orthorhombic Rb2PdF3Cl (Amm2) by r2SCAN+D3(BJ)-ATM → static εr 4.8
Mg2C (Fm-3m), +1.5% biaxial strain in the (110) plane by DFT (LDA) → static εr 17.0